Simulation summary

silicon dioxide (space group I41/amd) / DFT-r2SCAN / energy relative to the P41212 structure 205.1 meV/atom